First-principles data

- Pd3Ru (space group Pm-3m): DFT-r2SCAN average volume per atom 14.6 Å³ per atom
- RuPdGe2 (space group Pmn21), -0.75% biaxial strain in the (100) plane: PET-OMat-S (machine-learned potential) average volume per atom 15.6 Å³ per atom